Calculated properties

We ran GGA-PBEsol on the Rh adatom on the Rh/Si-terminated (100) surface of B20 RhSi (bulk-terminated, minimum-surface-energy termination) (remark: the same calculation in r2SCAN missed its lab check on pure metals' adatoms; a lower path may exist) and found that its fast-axis migration energy (faster of two orthogonal surface axes) is 1.07 eV, its activation energy of diffusion, formation plus migration (along the faster of two perpendicular surface axes, stoichiometric crystal at 300 °C) is 2.35 eV, its barrier height for defect migration along the slower of two perpendicular surface axes is 1.66 eV, its activation energy of diffusion, formation plus migration (along the slower of two perpendicular surface axes, stoichiometric crystal at 300 °C) is 2.94 eV and its migration barrier counted from the lowest metastable state on its path (along the slower of two perpendicular surface axes) is 1.58 eV.
When an O atom (bonded to 1 In, 1 Ga and 1 Zn; 3.10 Å from the defect) at an O vacancy (charge 0; the missing O was bonded to 1 In, 1 Ga and 2 Zn; nearest metals Ga at 1.5 Å, Zn at 1.5 Å, In at 2.2 Å, Zn at 2.5 Å and Zn at 3.6 Å) in amorphous InGaZnO4 (cooled at 3 K/ps) is calculated with HSE06 on r2SCAN geometries (remark: such values missed their lab check; a learned potential made the glass), the ¹⁷O quadrupole coupling constant (C_Q) is 4.65 MHz.
When antisite Al (Ti site, 1.3 Å deep) in Al-terminated Al3Ti(110) is calculated with r2SCAN+rVV10 on rescaled rev-vdW-DF2 geometries (remark: the same calculation in rev-vdW-DF2 missed its lab check on pure metals), the substitutional energy of Al at the Ti site (μ_Al and μ_Ti from the pure solids) is 1.86 eV and the segregation energy relative to the equivalent site 4.0 Å below the surface (negative if this site is favored) is 0.02 eV.
We ran DFT-LDA on wurtzite-structure GaN with 33.3% of its cation sites occupied by Y ((0001) growth plane, -2% biaxial strain, disorder represented by a single quasi-random Ga32Y16N48 supercell) (remark: the same calculation in r2SCAN+rVV10 missed its lab check) and found that its optical dielectric constant normal to the c-axis is 6.44 and its out-of-plane optical dielectric constant (parallel to c) is 6.53.
When C-site H in 3C-SiC (neutral, off-center H, 1 unpaired electron) is calculated with HSE06 (partly with r2SCAN force constants) + T-matrix and Boltzmann transport (remark: the same calculation in r2SCAN missed its lab check; leaves out scattering by the defect's spin or reorientation; may not be converged in the phonon mesh; rough, as it's largely extrapolated to long waves; from a small supercell, whose images affect the defect strongly), the kL (300 K, defect conc. 1e21 cm⁻³) is 64.3 W/(m K).
When the sublimation Ga2(NEt2)2(tBu)2Cl2(s) → Ga2(NEt2)2(tBu)2Cl2(g) (1 formula unit per primitive cell of the P-1 molecular crystal) is calculated with rev-vdW-DF2 (remark: this method missed its lab check on differences between like compounds), the zero-point energy change on sublimation is -1.7 kJ/mol.
We ran rev-vdW-DF2 on an interstitial O atom beneath the NiSi2(111) surface with Si termination (weakest-bound of 3 O_ads per cell (5.9 nm⁻²) taken to its lowest-energy site with depth between 2.58 and 5.16 Å, the rest remaining O_ads) (remark: the layer reconstructs the surface, and other reconstructions may be lower) and found that its vertical position of O above the clean surface's outermost atoms is -4.92 Å, its d_min(O–Si) is 1.69 Å, its d_min(O–Ni) is 1.95 Å, its minimum separation between this O and the remaining O adatoms is 6.93 Å and its AIM atomic charge q_O is -1.58 e.
We ran ωB97M-V//ωB97X-D3(BJ) on the gas-phase dissociation Pt(CO)2(PH3)⁻ → Pt(CO)2⁻ + PH3 (remark: not checked against measurements) and found that its fragmentation energy at 0 K is 0.69 eV.